When a freestanding hexagonal BN monolayer with one B atom replaced by O and one H atom adsorbed next to it is calculated with rev-vdW-DF2 (remark: the same atoms are lower as another defect; depends on the cell's size; a lower bound, as the guest's own compounds aren't counted; not checked against measurements), the neutral formation energy, B-rich, with O from O2 gas and H from H2 gas is 5.03 eV and the neutral formation energy, N-rich, with O from O2 gas and H from H2 gas is 2.48 eV.

When (CH)_S in free-standing monolayer 2H-MoS2 is calculated with r2SCAN+rVV10 (remark: a lower bound, as the guest's own compounds aren't counted; not checked against measurements), the charge-neutral formation energy, Mo-rich limit, C from graphite, H from the H2 molecule is 1.40 eV and the charge-neutral formation energy, S-rich limit, C from graphite, H from the H2 molecule is 2.79 eV.

When S-site Ru in free-standing 2H-WS2 single layer is calculated with r2SCAN+rVV10 (remark: a lower bound, as the guest's own compounds aren't counted; not checked against measurements), the formation energy E_f of the neutral defect in the W-rich limit, relative to hcp Ru is 3.63 eV and the formation energy E_f of the neutral defect in the S-rich limit, relative to hcp Ru is 4.90 eV.

When N on Se's site in free-standing monolayer WSe2 (2H) under 4% biaxial tension is calculated with HSE06 hybrid DFT (remark: a lower bound, as the guest's own compounds aren't counted; not checked against measurements), the formation energy in charge state 0, W-rich conditions, with N in equilibrium with N2 gas is 1.09 eV and the formation energy in charge state 0, Se-rich conditions, with N in equilibrium with N2 gas is 1.99 eV.